Calculated properties

ThAsSe (P4/nmm) by r²SCAN+rVV10 => bulk modulus 95 GPa